LAK on r2SCAN geometries run on amorphous oxide of In and Zn in the atomic ratio 2:1, Zn atom (with a share of the trapped electrons; neighbours O at 1.95, 1.99 and 2.13 Å; nearest metal In at 2.60 Å; 3.48 Å from the defect) at interstitial H (charge -1; as a hydroxyl; nearest metals Zn at 2.4 Å, In at 2.8 Å, In at 2.9 Å, In at 3.0 Å and In at 3.1 Å) (remark: such values missed their lab check; a learned potential made the glass; metals trap two of the electrons, and in HSE06 such forms are almost never as stable as charge +1) finished: quadrupole coupling C_Q of ⁶⁷Zn = 29.3 MHz, field-gradient asymmetry η = 0.49